{"formula": "BaSnCuSe3", "sg": "No. 11", "case": "(010) surface, 8.3 Å film", "xc": "DFT (PBEsol)", "remark": "doubtful: the cells may differ in a second way, such as a distortion that only some of them made, so their differences needn't come from the stated change", "computed bandgap energy [eV]": 0.49}
{"formula": "Ba2RhH5", "sg": "No. 107", "xc": "r2SCAN meta-GGA", "computed bandgap energy [eV]": 0.53}
{"formula": "Sc2S", "sg": "P4/nmm", "xc": "HSE06 hybrid DFT", "computed bandgap energy [eV]": 0.00}
{"formula": "Au3Ag3In2", "sg": "No. 156", "case": "(11-20) surface, 7.4 Å film", "xc": "HSE06 hybrid DFT", "computed bandgap energy [eV]": 0.00}
{"formula": "WPt5Zn4", "sg": "P4/mmm", "case": "(110) surface, 3.9 Å film", "xc": "HSE06 hybrid DFT", "computed bandgap energy [eV]": 0.00}
{"formula": "TaRu", "sg": "No. 65", "case": "(110) surface, 9.0 Å film", "xc": "HSE06 hybrid DFT", "computed bandgap energy [eV]": 0.00}
{"formula": "Y3Cu2Zn4", "case": "(001) film, about 8 Å thick (on the ordered crystal's own axes), with Lu for the outermost Y", "xc": "HSE06 hybrid DFT", "computed bandgap energy [eV]": 0.00}
{"formula": "Hf4AuGeN2", "sg": "No. 187", "case": "(11-20) surface, 4.8 Å film", "xc": "DFT-LDA", "computed bandgap energy [eV]": 0.00}